Simulation summary

Q: What does r2SCAN give for Sc₃Ga₅BAl₃N₁₂ (space group P31m, trigonal) (biaxially strained by -1% in the (101̄0) plane)?
A: The lattice parameter c is 10.21 Å, the ρ is 4.597 g cm⁻³, the avg. NN distance rNN is 1.864 Å, the minimum first-shell distance around Ga is 1.898 Å, the first-shell Ga bond distance (max.) is 2.052 Å and the strain component in the direction normal to (101̄0) is 0.764 %.

Q: What does PBEsol give for Ti₂CN (space group P4/mmm, tetragonal) (-1% [100] uniaxial strain)?
A: The lattice parameter c is 4.255 Å, the ρ is 5.305 g cm⁻³, the avg. NN distance rNN is 2.116 Å, the minimum first-shell distance around Ti is 2.116 Å, the first-shell Ti bond distance (max.) is 2.128 Å and the mean transverse strain ε_trans is 0.215 %.

Task: estimate the PBEsol result for Si₃Ge₂Sn (space group P3m1, trigonal) (biaxially strained by +1.2% in the (101̄0) plane).
Answer: lattice parameter c 10.02 Å, ρ 4.117 g cm⁻³, avg. NN distance rNN 2.438 Å, minimum first-shell distance around Ge 2.440 Å, first-shell Ge bond distance (max.) 2.558 Å and strain component in the direction normal to (101̄0) -0.890 %

Q: What does PBEsol give for BaFCl (space group P4/nmm, tetragonal) (biaxially strained by -1% in the (100) plane)?
A: The lattice parameter c is 7.086 Å, the ρ is 4.777 g cm⁻³, the avg. NN distance rNN is 2.779 Å, the minimum first-shell distance around F is 2.601 Å, the first-shell F bond distance (max.) is 2.628 Å and the strain component in the direction normal to (100) is 0.858 %.
Measurements on unstrained BaFCl (tetragonal, P4/nmm) find a density of 4.51 g/cm³ (291 K). Measurements on unstrained BaFCl (PbFCl type, P4/nmm) find c = 7.226 Å.

Task: estimate the PBEsol result for Cd₂Hg₂O₃S (space group P4/mmm, tetragonal) (remark: doubtful).
Answer: lattice parameter c 9.779 Å

Q: What does PBE+D3(BJ) give for SnCdO₂ (space group P4mm, tetragonal)?
A: The lattice parameter c is 4.326 Å, the ρ is 6.415 g cm⁻³ and the avg. NN distance rNN is 2.221 Å.

Task: estimate the PBE result for Sr₂Cs₅As₃ (space group I4/mmm, tetragonal) (biaxially strained by -0.75% in the (100) plane).
Answer: lattice parameter c 26.47 Å, ρ 4.112 g cm⁻³, avg. NN distance rNN 3.570 Å, minimum first-shell distance around Cs 3.752 Å, first-shell Cs bond distance (max.) 4.030 Å and strain component in the direction normal to (100) 0.610 %

Q: What does PBE give for SiO₂ (space group P6₃22, hexagonal) (biaxially strained by -1.5% in the (112̄0) plane)?
A: The lattice parameter c is 8.499 Å.
As measured, unstrained SiO2 (tridymite, hexagonal P6322) has a = 5.05, c = 8.25 Å (high-temperature form, exists 350-465 C).